DFT results

With RPBE on r²SCAN+rVV10 geometries, we obtain for the TiN/Al0.67Sc0.33N/TiN stack in short circuit ((0001)-oriented wurtzite film, Ti-terminated (111) electrodes) (8 cation planes thick, ordered alloy with zigzag chains of the rarer cation, rock-salt TiN strained to fit the film, abrupt single-domain model, with 1/3 N removed for each outermost cation at its top interface, at the top electrode) (remark: the same calculation in r2SCAN+rVV10 missed its lab check; the electrode is strained by up to 5.6%; includes any change in the interface's bonding) an electron barrier change ΔΦ_n upon polarization switching (away from the electrode minus toward it) of -0.15 eV.
Calculations on the gas-phase reaction RuCp2 + SiCl(OSiH3)3 → RuCpCl + Si(OSiH3)3(cyclo[CHCHCHCHCH]) (second reactant: a molecular model of a chloride; surface modeled: silica) with PW6B95-D3(BJ)//ωB97X-D3(BJ) (remark: not checked against measurements) yield a 298 K reaction enthalpy of 262.1 kJ/mol.
Calculations on monoclinic (P21/c) ZrO2 with Y on 6.25% of the cation sites, Sc on 6.25% of the cation sites and compensating vacancies on 3.12% of the O sites (stress-free, one quasi-random Zr28Y2Sc2O62 cell) with r²SCAN+rVV10 (remark: not checked against measurements) yield a mean electronic dielectric constant of 4.72.
With LDA, we obtain for 3-layer H-phase MoTe2 with the stacking sequence AbA-BaB-AbA (stacking written from the bottom layer up, anion sites capitalized) (remark: not checked against measurements) a lattice constant set equal to that of the freestanding monolayer of 3.465 angstrom, a potential step (top vacuum minus bottom vacuum) of 0.0 mV and a P_2D (out of plane, positive upward) of 0.000 pC/m.
With HSE06-D3(BJ)//r²SCAN+rVV10 with a ωB97M-V cluster correction, we obtain for the etch step (*O)2SiF2 + CHF3(g) → (*O)SiF3 + *OCHF2 (CHF3 breaking the Si-O back bond; once the site has reacted with 1 HF) on hydroxylated (101) face of α-cristobalite (SiO2) bearing 4.9 Q³ silanols per nm² (cell area 1.63 nm²) (remark: not checked against measurements) an adsorption energy E_ads before reaction (negative = exothermic) of -0.25 eV and a reaction energy ΔE_r (product relative to isolated reactants) of 0.06 eV.
Calculations on substitutional F at the O site in a-InGaZnO with In:Ga:Zn = 10:1:1 (O site, d(O–Ga) = 1.86, 1.87 Å and d(O–Zn) = 1.97 Å in the pristine structure, E_F = E_CBM, chemical potentials from ½F2 and ½O2) with HSE06 (relaxed in HSE06) (remark: a learned potential made the glass; not checked against measurements; one site in one model) yield an energy required to form the defect in charge state +1 of -1.40 eV.
Calculations on one Kr atom in amorphous HfO2 network (at the migration bottleneck of one model cell, inside a ring containing 6 Hf and 6 O, centre 0.51 Å from the nearest atom of the guest-free glass, minimum guest–host distance 2.55 Å (Kr–Hf)) with PBE0-D3(BJ) on r²SCAN+rVV10 geometries (remark: not checked against measurements; a learned potential made the glass; bonds of the glass change; one of the path's saddles is unconfirmed, so the barrier may be too low; a lower path may be missing) yield a permeation barrier (highest point on the lowest-barrier path through the glass, relative to the free gas) of 6.32 eV and a diffusion activation energy E_D (maximum along the most favourable pathway through the glass, measured from the most stable site) of 4.20 eV.
With ωB97M-V//ωB97X-D3(BJ), we obtain for the gas-phase dissociation AlH(NHMe)⁻ → Al(NHMe) + H⁻ (remark: not checked against measurements) a D(0 K) of 1.96 eV.
Calculations on a Ga atom (neighbours O at 1.80, 1.83, 1.84 and 1.89 Å; nearest metal Zn at 2.69 Å; 7.51 Å from the defect) at an O vacancy holding one H (charge 0; as H on metal; the missing O was bonded to 1 Ga and 3 Zn; nearest metals Ga at 1.7 Å, Zn at 2.2 Å, Zn at 2.3 Å, Zn at 2.7 Å and Zn at 3.3 Å) in amorphous Ga-Zn mixed oxide with a molar Ga-to-Zn ratio of 1:5 with HSE06 on r²SCAN geometries (remark: a learned potential made the glass; it may ionize in a larger cell; this form is never the stable one in HSE06) yield an atomic s spin population ρ_s in the PAW sphere of 0.002 electrons, an atomic p spin population (PAW sphere) of 0.003 electrons and a d-orbital spin population in the atom's PAW sphere of 0.000 electrons.
With HSE06 on r²SCAN geometries, we obtain for an O atom (bonded to 3 In and 1 Zn; 3.10 Å from the defect) at an O vacancy holding one H (charge +1; as H on metal; the missing O was bonded to 3 In; nearest metals In at 2.1 Å, In at 2.1 Å, In at 2.6 Å, In at 3.3 Å and Zn at 3.5 Å) in amorphous indium gallium zinc oxide with an atomic ratio of In:Ga:Zn = 2:1:2 (remark: such values missed their lab check; a learned potential made the glass) an electric quadrupole coupling constant C_Q of the O-17 nucleus of 2.20 MHz.
Calculations on the first intermediate species in the mechanism by which OH⁻ splits the Si–N linkage of Si(OH)3–NHSi(CH3)3 (a molecular cluster model of SiCN) in water (3 further explicit waters, etchant at 1 mol/L, associative path; at this point: adduct) with B3LYP-D4/C-PCM yield a length of the Si–N bond to the leaving group of 1.759 angstrom.
Calculations on the activated complex in the gas-phase conversion of MoCl5 and Si(NH2)4 into Mo(NHSi(NH2)3)Cl4 and HCl (doublet path; second reactant: a molecular model of an amino group; surface modeled: silicon nitride) with ωB97X-V (remark: another of the model's groups binds in the highest saddle, which may lie too low) yield a magnitude of the imaginary vibrational frequency of 136 1/cm, a d(Mo–N) of the additional bond between the reactants of 2.34 angstrom, a Mayer bond order of the additional Mo–N bond between the two reactants of 0.48, a sum of Hirshfeld atomic charges Σq over the fragment from reactant 1 of -0.38 e and an α minus β electron population on the first reactant's atoms of 0.99.